Computed values

[r2SCAN+rVV10] GdI2 [P63/mmc]: average volume per atom = 36.4 Å³/atom